transition-state theory on rev-vdW-DF2//r2SCAN+rVV10 run on non-crystalline HfO2 with 6.7 surface OH groups per square nanometer, reaction O-H* + HfCp2Me2 → O-Hf(C5H5)2Me* + CH4 (HfCp2Me2 = bis(cyclopentadienyl)dimethylhafnium) at a full inhibitor layer of butanethiol (bound by BuSH + OH* → C4H9S* + H2O; 3.3 per nm²), less one molecule per cell,, supercell area 1.19 nm², p_gas = 10 Pa (remark: not checked against measurements; from a constrained structure, not a true saddle; one patch of a glass that a learned potential made; the top may be a constrained point on the way into the layer; with estimated vibrations) finished: log10 of the net rate per site in s⁻¹, ignoring competing reactions (150 °C) = -0.2, log10 of the net rate per site in s⁻¹, ignoring competing reactions (250 °C) = -0.6, log10 of the net rate per site in s⁻¹, ignoring competing reactions (350 °C) = -0.9